When CuAlS2 (I-42d) is measured, the band gap is 3.5 eV (chalcopyrite). According to B3LYP, chalcopyrite CuAlS2 (single point on the r2SCAN geometry) has a calculated band gap of 3.5 eV.